Calculated properties

CoPt3Ni2 [C2/m], (100) surface, 19.4 Å film by PBEsol+SOC -> WF 5.4 eV
BaRhB [P4/nmm, tetragonal] by DFT-r2SCAN -> mean density of states in a window of roughly ±0.4 eV centred on EF 0.551 states/eV per atom
TiPt3SSe7 [Cm], Rh substituting for Pt (site 3 of 3), 1 in 6 by rVV10 (remark: doubtful: it relaxed to a cell whose proportions differ from the given one's by over 8%) -> mean density of states in a window of roughly ±0.4 eV centred on EF 0.227 states/eV per atom
TiSn3S7Se [R3m, rhombohedral], Cl_S center (site 3 of 3), 1 out of 14 by DFT-HSE06 (remark: doubtful: it includes the strain energy of another functional's geometry) -> ΔE_sub -0.5 eV
YPt2Cu2(100) [I4/mmm, tetragonal], 5.6 Å slab by vdW-DF-C09 (remark: doubtful) -> mean density of states in a window of roughly ±0.2 eV centred on EF 0.321 states/eV per atom
Sr2Fe2OSe2F2(100) [I4/mmm, tetragonal], 4.0 Å slab by DFT-HSE06 -> ionization potential 5.1 eV
CsPrS2 [R-3m], (11-20) surface, 4.2 Å film by DFT-PBEsol -> surface energy per unit area 0.5 J m-2
AuAl2, (311)-oriented slab, approximately 13 Å thick, with In on the outermost Al sites by DFT-r2SCAN -> WF 4.6 eV